Computed values

crystal & space group & case & experimental value & method & result \\
\hline
CaSc2NbO6 & R32 & at 6 GPa & - & DFT (PBE) & unit-cell edge length a 5.590 Å; c 13.41 Å; density 4.375 g/cm³; mean nearest-neighbour distance 1.991 Å; distance from oxygen to the closest atom in its first coordination shell 1.928 Å; longest O bond length in the first coordination shell 2.201 Å \\
Ba4AlSn3 intermetallic & Pmm2, #25 & (001) biaxial strain, ε = +2.4% & - & DFT (PBE) & unit-cell edge length a 4.807 Å; b 5.416 Å; c 12.61 Å; density 4.718 g/cm³; mean nearest-neighbour distance 3.332 Å; distance from tin to the closest atom in its first coordination shell 2.919 Å \\
ordered AlP0.25Sb0.5As0.25 & Pmm2, #25 & at 8 GPa & - & DFT (PBEsol) & unit-cell edge length a 4.014 Å; b 8.035 Å; c 5.669 Å; density 4.153 g/cm³; mean nearest-neighbour distance 2.406 Å; distance from aluminum to the closest atom in its first coordination shell 2.334 Å \\
SnPtS4 & P-3m1 & +2.25% biaxial strain in the (0001) plane & - & PBE+D3(BJ) & unit-cell edge length a 3.697 Å; c 10.25 Å; density 6.049 g/cm³; mean nearest-neighbour distance 2.506 Å; distance from tin to the closest atom in its first coordination shell 2.588 Å; longest Sn bond length in the first coordination shell 2.588 Å \\
tungsten titanium rhenium sulfide (WTi2ReS8) & P-6m2, #187 & (0001) biaxial strain, ε = +1.6% & - & PBE+D3(BJ) & unit-cell edge length a 3.284 Å; c 23.32 Å; density 5.505 g/cm³; mean nearest-neighbour distance 2.418 Å; distance from titanium to the closest atom in its first coordination shell 2.415 Å; longest Ti bond length in the first coordination shell 2.432 Å \\
niobium tin sulfide (NbSnS4) & - & nanosheet, uniaxial strain of +1.5% in the sheet plane, transverse to the shortest primitive vector & - & DFT (PBEsol) & unit-cell edge length a 3.483 Å; b 6.500 Å; mean nearest-neighbour distance 2.487 Å; vertical height h between the lowest and highest atoms 2.862 Å; distance from sulfur to the closest atom in its first coordination shell 2.467 Å; longest S bond length in the first coordination shell 2.641 Å \\
Si6C5Ge & P3m1, #156 & at 4.5 GPa & - & DFT (PBEsol) & unit-cell edge length a 3.032 Å; c 17.38 Å; density 3.613 g/cm³; mean nearest-neighbour distance 1.916 Å \\
Ba2SrTi3O9 & Amm2 & -1% biaxial strain in the (001) plane & - & DFT (PBEsol) & unit-cell edge length a 3.896 Å; b 5.551 Å; c 16.95 Å; density 5.890 g/cm³; mean nearest-neighbour distance 2.065 Å; distance from oxygen to the closest atom in its first coordination shell 1.873 Å \\
CdSiAs2 & R3m, #160 & - & CdSiAs2 (chalcopyrite, I-42d): density = 5.117 g/cm³ (X-ray) & DFT (PBEsol) & unit-cell edge length a 4.095 Å; c 20.22 Å; density 4.925 g/cm³; mean nearest-neighbour distance 2.409 Å; distance from arsenic to the closest atom in its first coordination shell 2.288 Å; longest As bond length in the first coordination shell 2.648 Å \\
In2GeSiO7 & Cm & -1.5% uniaxial strain along [100] & - & DFT (PBEsol) & unit-cell edge length a 6.501 Å; b 8.817 Å; c 4.865 Å; density 5.379 g/cm³; mean nearest-neighbour distance 1.764 Å; distance from oxygen to the closest atom in its first coordination shell 1.608 Å \\
PbZnSTe & P4/mmm & at 1.5 GPa & - & r2SCAN meta-GGA & unit-cell edge length a 4.031 Å; c 6.158 Å; density 7.172 g/cm³; mean nearest-neighbour distance 2.851 Å; distance from tellurium to the closest atom in its first coordination shell 2.851 Å; longest Te bond length in the first coordination shell 3.079 Å \\
ordered MgGe0.5Si0.5N2 & Pc, #7 & - & - & DFT (PBE) & unit-cell edge length a 5.125 Å; b 6.583 Å; c 5.421 Å; density 3.729 g/cm³; mean nearest-neighbour distance 1.870 Å; interaxial angle β in the conventional cell 90.03 degrees \\